Simulation summary

DFT (r2SCAN) gives cotunnite-type CaH2 (space group Pnma, No. 62) a static dielectric constant of 10.9. DFT (r2SCAN) gives tetragonal PbTiO3 (space group P4mm) a band edge's slope at 300 K (valence edge at a fixed lattice) of 0.28 meV/K, a band edge's zero point shift (valence edge at a fixed lattice) of 126 meV and a band edge's shift at 300 K (valence edge at a fixed lattice) of 179 meV. DFT (r2SCAN) gives KIn(TeO3)2 (space group Pnma, No. 62) a rms displacement along one axis at 0 K (K) of 0.060 Å, a rms displacement along one axis at 0 K (In) of 0.035 Å, a rms displacement along one axis at 0 K (Te) of 0.037 Å and a rms displacement along one axis at 0 K (O) of 0.065 Å. DFT (r2SCAN) gives Na5PaS5 (space group C2/m, No. 12) (at 600 K) a lattice thermal conductivity within one 100 nm grain (a) of 1.0 W/(m K), a lattice thermal conductivity within one 100 nm grain (b) of 1.8 W/(m K) and a lattice thermal conductivity within one 100 nm grain (c) of 0.98 W/(m K). r2SCAN+rVV10 gives Mg3SnTe4 (space group P2/c, No. 13) a rms displacement along one axis at 0 K (Mg) of 0.069 Å, a rms displacement along one axis at 0 K (Sn) of 0.044 Å and a rms displacement along one axis at 0 K (Te) of 0.042 Å. r2SCAN+SOC predicts that electrons in YSc3(BO3)4 (space group R32) (remark: The electrons are so heavy that they may hop rather than move in bands, which the calculation assumes) has a highest power factor over relaxation time (300 K) of 14 ×10¹⁰ W/(m K² s), a highest power factor over relaxation time (600 K) of 15 ×10¹⁰ W/(m K² s) and a highest power factor over relaxation time (900 K) of 14 ×10¹⁰ W/(m K² s). r2SCAN+rVV10 and r2SCAN gives WO2F2 (space group Cmcm) a strongest infrared line of 744 cm-1, a strongest infrared line's intensity of 2270 km/mol, a total infrared intensity of 4903 km/mol and a highest polar longitudinal frequency of 1005 cm-1. r2SCAN+rVV10 predicts that C4H6MnN6O3 (space group P2_1/c, No. 14) has a mean phonon frequency (Mn) of 169 cm-1, a mean phonon frequency (C) of 841 cm-1, a mean phonon frequency (O) of 385 cm-1, a mean phonon frequency (N) of 579 cm-1 and a mean phonon frequency (H) of 1676 cm-1. DFT (r2SCAN) predicts that HfZr3O8 (space group P-1, No. 2) (at 300 K) has a cubic forces at classical thermal displacements percent of harmonic of 12, a four phonon percent of heat carrying phonons scattering of 3 and a tunnelling percent of conductivity of 7. DFT (r2SCAN) gives SrAg2GeSeS3 (space group P1, No. 1) a volume of 23.4 Å³/atom. DFT (r2SCAN) gives MnCoAl2 (space group P4/mmm, No. 123) a vibrational free energy (50 K) of 49 meV/atom, a vibrational free energy (100 K) of 48 meV/atom, a vibrational free energy (200 K) of 38 meV/atom, a vibrational free energy (298 K) of 19 meV/atom, a vibrational free energy (600 K) of -78 meV/atom and a vibrational free energy (1000 K) of -265 meV/atom. r2SCAN+SOC gives Rb2LiAlBi2 (space group Ibam, No. 72) (remark: The undoped crystal's own electrons and holes change the coefficient by 10 μV/K or more up to 10¹⁸ per cm³ at 600 K and up to 10¹⁹ at 900 K, and the second set's often at heavier doping and lower temperature too. Those values hang on the gap, and on giving electrons and holes the same relaxation time. r2SCAN usually makes a gap too narrow. HSE06 gives these bands a gap of 0.55 eV) a undoped conductivity over relaxation time (c, 300 K) of 4.2e-05 ×10¹⁸ per Ω m s, a undoped conductivity over relaxation time (c, 600 K) of 0.023 ×10¹⁸ per Ω m s and a undoped conductivity over relaxation time (c, 900 K) of 0.30 ×10¹⁸ per Ω m s. DFT (r2SCAN) predicts that B2AsP (space group I-42d) (at 300 K) has a frequency below which heat is carried in 100 nm grains (50%) of 172 cm-1 and a frequency below which heat is carried in 100 nm grains (90%) of 307 cm-1. DFT (r2SCAN) predicts that Y2Ge2O7 (space group P4_32_12, No. 96) has a static dielectric constant of 10.8. r2SCAN+SOC predicts that holes in K2AgBi (space group Cmcm) (remark: The undoped crystal's own electrons and holes change the coefficient by 10 μV/K or more up to 10¹⁸ per cm³ at 900 K, and the second set's often at heavier doping and lower temperature too. Those values hang on the gap, and on giving electrons and holes the same relaxation time. r2SCAN usually makes a gap too narrow. HSE06 gives these bands a gap of 1.12 eV) has a Seebeck coefficient at 600 K (doping 1e+18 per cm³) of 720 μV/K, a Seebeck coefficient at 600 K (doping 1e+19 per cm³) of 522 μV/K, a Seebeck coefficient at 600 K (doping 1e+20 per cm³) of 324 μV/K and a Seebeck coefficient at 600 K (doping 1e+21 per cm³) of 139 μV/K. DFT (r2SCAN) gives CeCuH4 (space group Ama2, No. 40) (at 300 K) a median free path (heat carriers) of 43 nm, a median speed (heat carriers) of 2.5 km/s and a median lifetime (heat carriers) of 17 ps. r2SCAN+U predicts that LaCoTeO6 (space group P312, No. 149) (at 300 K) has a frequency below which heat is carried in 100 nm grains (50%) of 88 cm-1 and a frequency below which heat is carried in 100 nm grains (90%) of 306 cm-1. DFT (r2SCAN) predicts that TiAs2O7 (space group C2/c) (at 600 K) has a median free path (heat carriers) of 16 nm, a median speed (heat carriers) of 3.0 km/s and a median lifetime (heat carriers) of 4.6 ps. r2SCAN+SOC gives p-type transport in K2ZnCr4O14·2H2O (space group P-1, No. 2) (remark: The holes are so heavy that they may hop rather than move in bands, which the calculation assumes) a Seebeck coefficient at 900 K (doping 1e+18 per cm³) of 842 μV/K, a Seebeck coefficient at 900 K (doping 1e+19 per cm³) of 643 μV/K, a Seebeck coefficient at 900 K (doping 1e+20 per cm³) of 445 μV/K and a Seebeck coefficient at 900 K (doping 1e+21 per cm³) of 246 μV/K. DFT (r2SCAN) gives La3CuSiS7 (space group P6_3, No. 173) (remark: signs depend on the cell's orientation) a second-harmonic coefficient (d31) of -1.86 pm/V and a second-harmonic coefficient (d33) of 0.26 pm/V. r2SCAN+rVV10 predicts that Ba3Se4I2 (space group C2/c, No. 15) has a vibrational free energy (50 K) of 16 meV/atom, a vibrational free energy (100 K) of 8 meV/atom, a vibrational free energy (200 K) of -24 meV/atom, a vibrational free energy (298 K) of -68 meV/atom, a vibrational free energy (600 K) of -248 meV/atom and a vibrational free energy (1000 K) of -545 meV/atom. r2SCAN+rVV10 gives RbK3Au2As2 (space group Pm) (at 300 K) a lattice thermal conductivity within one 100 nm grain (a) of 0.78 W/(m K), a lattice thermal conductivity within one 100 nm grain (b) of 0.70 W/(m K) and a lattice thermal conductivity within one 100 nm grain (c) of 0.79 W/(m K). r2SCAN+SOC gives conduction electrons in B3 BeSe a Seebeck coefficient at 900 K (doping 1e+18 per cm³) of -612 μV/K, a Seebeck coefficient at 900 K (doping 1e+19 per cm³) of -415 μV/K, a Seebeck coefficient at 900 K (doping 1e+20 per cm³) of -224 μV/K and a Seebeck coefficient at 900 K (doping 1e+21 per cm³) of -77 μV/K. r2SCAN+SOC predicts that p-type transport in pyrochlore Ca2Ta2O7 has a highest power factor over relaxation time (300 K) of 15 ×10¹⁰ W/(m K² s), a highest power factor over relaxation time (600 K) of 24 ×10¹⁰ W/(m K² s) and a highest power factor over relaxation time (900 K) of 25 ×10¹⁰ W/(m K² s).